Calculated properties

ordered MoS0.25Se1.75 (Pm) ((001)-plane biaxial strain: +1.5%) was studied in HSE06@PBE, where its calculated E_gap equals 1.2 eV.

In the lab, SnO2 (P42/mnm) shows a band gap of 3.5 eV (approximate). rutile tin(IV) oxide was studied in DFT-r2SCAN (remark: doubtful), where its calculated E_gap equals 1.7 eV.

In experiments on unstrained BeSe (F-43m), the band gap is 4.2 eV. Within GW (G0W0 from PBE), zinc-blende beryllium selenide (F-43m) (strained +3% in shear between [110] and [001]) is found to have a calculated E_gap of 3.6 eV.

Within DFT (LDA), CuZnO2 (R3m) is found to have a calculated E_gap of 0.0 eV.

Within DFT-PBE, BaSrHf2O6 (P4/mmm) (P4/mmm order with 33% unlike pairs) is found to have a calculated E_gap of 3.7 eV.

Mn3Fe3Sn2 (P-6m2) ((0001)-plane biaxial strain: -1.5%) was studied in AM05, where its calculated E_gap equals 0.0 eV.

Within HSE06@PBE, Pb2AlNbO6 (P4/mmm) (+1% biaxial strain in the (001) plane) is found to have a calculated E_gap of 2.4 eV.

Within PBE0, BaMg2Bi2 (P-3m1) ((0001)-plane biaxial strain: +1.5%) is found to have a calculated E_gap of 1.5 eV.

Within WC, Nb3Mo3Al2 (Pmm2) (+1.6% axial strain in the [100] direction) is found to have a calculated E_gap of 0.0 eV.

Ge2As2Te5 (P-3m1) was studied in HSE06@PBE, where its calculated E_gap equals 0.5 eV.

Within HSE06@PBE, In3Ga5Se6S2 (P3m1) ((0001)-plane biaxial strain: +1%) is found to have a calculated E_gap of 1.3 eV.

CsKMgSe2 (P-4m2) was studied in DFT-PBEsol, where its calculated E_gap equals 1.5 eV.